{"formula": "BeReON2H", "sg": "R3m", "xc": "r²SCAN+rVV10", "bulk modulus [GPa]": 231}
{"formula": "trigonal FeGaAlSe₄", "sg": "P3m1, no. 156", "xc": "r2SCAN", "bulk modulus [GPa]": 27}